{"formula": "α-cristobalite SiO2(101) with 4.9 single silanols per nm²", "case": "gain peak (mostly the umbrella of CH3 bonded to C) in the infrared difference spectrum (after less before, reacting groups only, field normal to the surface, 20 cm-1 line width) of the step O-SiMe3* + SiH2(NEt2)2 → O-SiH2(NEt2)* + SiMe3(NEt2) (earlier: SiMe3(NMe2) binds at O-H and loses NMe2 as HNMe2), 1.6 nm² cell", "xc": "r2SCAN+rVV10", "remark": "such values missed their lab check in r2SCAN+rVV10; the product may have lower forms", "harm. freq. [1/cm]": 1400}
{"formula": "bare Si(100), with buckled dimers (p(2×2))", "case": "band of the rock of CH3 bonded to N (mixed with the antisymmetric N-C stretch of CH3 bonded to N; the 3rd highest in wavenumber of 3 such; 2 modes per cell) at the reacting site after the step HfCp(NMe2)3 → Hf(C5H5)(NMe2)2* + NMe2*, 1.2 nm² cell", "xc": "rev-vdW-DF2", "remark": "the product may have lower forms", "harmonic vibrational frequency (intensity-weighted average) [1/cm]": 1036}